First-principles data

formula & system & method & remark & common logarithm of k$_{des}$ in s⁻¹ for the volatile product at 250 °C & log10 of the reaction probability per surface collision at 250 °C \\
\hline
non-crystalline SiO$_2$ with 4.1 surface OH groups per square nanometer & reaction [C4H9O3P]H* + HfCp2Me2 → [C4H9O3P]Hf(C5H5)2Me* + CH4 (HfCp2Me2 = bis(cyclopentadienyl)dimethylhafnium) at a full inhibitor layer of butylphosphonic acid (bound by BuPO3H2 + OH* → PC4H10O3* + H2O; 3.4 per nm²), less one molecule per cell,, 1.45 nm² supercell, gas pressure 10 Pa & transition-state theory on r2SCAN+rVV10 & not checked against measurements; one patch of a glass that a learned potential made; the slab has a lower form; with estimated vibrations & 10.9 & -5.7 \\